Simulation summary

[scalar-relativistic Hartree-Fock] Ne–Nb pair (neutral atoms, isolated), lowest-lying state found, unrestricted orbitals (remark: unlike r2SCAN's): net unpaired electron count at an internuclear distance of 1.2 Å = 3
[scalar-relativistic r2SCAN] In–Bi pair (neutral atoms, isolated), lowest-lying state found, unrestricted orbitals: net unpaired electron count at an internuclear distance of 1.1 Å = 0.00, net unpaired electron count at an internuclear distance of 1.2 Å = 0.00, net unpaired electron count at an internuclear distance of 1.3 Å = 0.00, net unpaired electron count at an internuclear distance of 1.4 Å = 0.00, net unpaired electron count at an internuclear distance of 1.5 Å = 0.00, net unpaired electron count at an internuclear distance of 1.6 Å = 0.00
[scalar-relativistic ωB97M-V] Hg–Pb pair (neutral atoms, isolated), lowest-lying state found, unrestricted orbitals (remark: unlike r2SCAN's): net unpaired electron count at an internuclear distance of 0.6 Å = 4
[scalar-relativistic r2SCAN] Nb–Re pair (neutral atoms, isolated), lowest-lying state found, unrestricted orbitals: net unpaired electron count at an internuclear distance of 1.5 Å = 0.00, net unpaired electron count at an internuclear distance of 1.6 Å = 0.00, net unpaired electron count at an internuclear distance of 1.8 Å = 0.00
[scalar-relativistic r2SCAN] an isolated pair of neutral P and Ir atoms, lowest electronic state found, spin-unrestricted: net unpaired electron count at an internuclear distance of 0.25 Å = 2, net unpaired electron count at an internuclear distance of 0.3 Å = 2, net unpaired electron count at an internuclear distance of 0.35 Å = 2, net unpaired electron count at an internuclear distance of 0.4 Å = 2, net unpaired electron count at an internuclear distance of 0.45 Å = 2, net unpaired electron count at an internuclear distance of 0.5 Å = 2
[scalar-relativistic Hartree-Fock] Ne–Hf pair (neutral atoms, isolated), lowest-lying state found, unrestricted orbitals (remark: unlike r2SCAN's): net unpaired electron count at an internuclear distance of 1.4 Å = 2, net unpaired electron count at an internuclear distance of 1.5 Å = 2, net unpaired electron count at an internuclear distance of 1.6 Å = 2
[scalar-relativistic r2SCAN] Si–S pair (neutral atoms, isolated), lowest-lying state found, unrestricted orbitals: net unpaired electron count at an internuclear distance of 1.5 Å = 0.00, net unpaired electron count at an internuclear distance of 1.6 Å = 0.00
[scalar-relativistic r2SCAN] an isolated pair of neutral Zn and Pt atoms, lowest electronic state found, spin-unrestricted (remark: spin-contaminated, so the true ground state's may differ): net unpaired electron count at an internuclear distance of 2.2 Å = 0.00
[scalar-relativistic MP2] an isolated pair of neutral Mg and Rh atoms, lowest electronic state found, spin-unrestricted (remark: unlike r2SCAN's): net unpaired electron count at an internuclear distance of 0.6 Å = 3
[scalar-relativistic r2SCAN] Ru–Ag pair (neutral atoms, isolated), lowest-lying state found, unrestricted orbitals: net unpaired electron count at an internuclear distance of 1.6 Å = 3, net unpaired electron count at an internuclear distance of 1.8 Å = 3, net unpaired electron count at an internuclear distance of 2 Å = 3, net unpaired electron count at an internuclear distance of 2.2 Å = 3, net unpaired electron count at an internuclear distance of 2.4 Å = 3
[scalar-relativistic ωB97M-V] Zn–Tl pair (neutral atoms, isolated), lowest-lying state found, unrestricted orbitals (remark: unlike r2SCAN's): net unpaired electron count at an internuclear distance of 1.4 Å = 1
[scalar-relativistic PBE0] B–I pair (neutral atoms, isolated), lowest-lying state found, unrestricted orbitals (remark: unlike r2SCAN's): net unpaired electron count at an internuclear distance of 0.5 Å = 0.00, net unpaired electron count at an internuclear distance of 1 Å = 0.00
[scalar-relativistic r2SCAN] Rb–Rh pair (neutral atoms, isolated), lowest-lying state found, unrestricted orbitals: net unpaired electron count at an internuclear distance of 0.3 Å = 0.00, net unpaired electron count at an internuclear distance of 0.35 Å = 2, net unpaired electron count at an internuclear distance of 0.45 Å = 2, net unpaired electron count at an internuclear distance of 0.5 Å = 2, net unpaired electron count at an internuclear distance of 0.7 Å = 0.00, net unpaired electron count at an internuclear distance of 0.8 Å = 0.00
[scalar-relativistic r2SCAN] He–Ru pair (neutral atoms, isolated), lowest-lying state found, unrestricted orbitals: net unpaired electron count at an internuclear distance of 2.4 Å = 4, net unpaired electron count at an internuclear distance of 2.6 Å = 4, net unpaired electron count at an internuclear distance of 2.8 Å = 4, net unpaired electron count at an internuclear distance of 3 Å = 4
[scalar-relativistic r2SCAN] an isolated pair of neutral V and Cs atoms, lowest electronic state found, spin-unrestricted: net unpaired electron count at an internuclear distance of 0.7 Å = 0.00, net unpaired electron count at an internuclear distance of 0.8 Å = 0.00, net unpaired electron count at an internuclear distance of 0.9 Å = 0.00, net unpaired electron count at an internuclear distance of 1 Å = 2, net unpaired electron count at an internuclear distance of 1.1 Å = 2, net unpaired electron count at an internuclear distance of 1.2 Å = 4
[scalar-relativistic r2SCAN] an isolated pair of neutral Ga and Bi atoms, lowest electronic state found, spin-unrestricted (remark: spin-contaminated, so the true ground state's may differ): net unpaired electron count at an internuclear distance of 0.4 Å = 0.00, net unpaired electron count at an internuclear distance of 0.45 Å = 0.00, net unpaired electron count at an internuclear distance of 0.5 Å = 0.00
[scalar-relativistic r2SCAN] B–Mg pair (neutral atoms, isolated), lowest-lying state found, unrestricted orbitals: net unpaired electron count at an internuclear distance of 1.3 Å = 3, net unpaired electron count at an internuclear distance of 1.4 Å = 3, net unpaired electron count at an internuclear distance of 1.5 Å = 3, net unpaired electron count at an internuclear distance of 1.6 Å = 3, net unpaired electron count at an internuclear distance of 1.8 Å = 3
[scalar-relativistic LDA] an isolated pair of neutral Ru and Ba atoms, lowest electronic state found, spin-unrestricted (remark: unlike r2SCAN's): net unpaired electron count at an internuclear distance of 0.7 Å = 2
[scalar-relativistic CCSD(T)] Se–Zr pair (neutral atoms, isolated), lowest-lying state found, unrestricted orbitals (remark: less sure, as one determinant describes the pair poorly; unlike r2SCAN's): net unpaired electron count at an internuclear distance of 1.2 Å = 2
[scalar-relativistic Hartree-Fock] an isolated pair of neutral K and Tl atoms, lowest electronic state found, spin-unrestricted (remark: unlike r2SCAN's): net unpaired electron count at an internuclear distance of 0.45 Å = 4
[scalar-relativistic ωB97M-V] Na–Sn pair (neutral atoms, isolated), lowest-lying state found, unrestricted orbitals (remark: unlike r2SCAN's): net unpaired electron count at an internuclear distance of 1.1 Å = 1, net unpaired electron count at an internuclear distance of 1.2 Å = 1
[scalar-relativistic r2SCAN] B–Mn pair (neutral atoms, isolated), lowest-lying state found, unrestricted orbitals: net unpaired electron count at an internuclear distance of 0.35 Å = 0.00, net unpaired electron count at an internuclear distance of 0.4 Å = 0.00, net unpaired electron count at an internuclear distance of 0.45 Å = 0.00, net unpaired electron count at an internuclear distance of 0.5 Å = 0.00, net unpaired electron count at an internuclear distance of 0.6 Å = 2, net unpaired electron count at an internuclear distance of 0.7 Å = 2
[scalar-relativistic r2SCAN] an isolated pair of neutral H and Ar atoms, lowest electronic state found, spin-unrestricted: net unpaired electron count at an internuclear distance of 0.05 Å = 1, net unpaired electron count at an internuclear distance of 0.07 Å = 1, net unpaired electron count at an internuclear distance of 0.1 Å = 1, net unpaired electron count at an internuclear distance of 0.125 Å = 1, net unpaired electron count at an internuclear distance of 0.15 Å = 1, net unpaired electron count at an internuclear distance of 0.2 Å = 1
[scalar-relativistic r2SCAN] an isolated pair of neutral Na and Sr atoms, lowest electronic state found, spin-unrestricted: net unpaired electron count at an internuclear distance of 3 Å = 1, net unpaired electron count at an internuclear distance of 3.25 Å = 1, net unpaired electron count at an internuclear distance of 3.5 Å = 1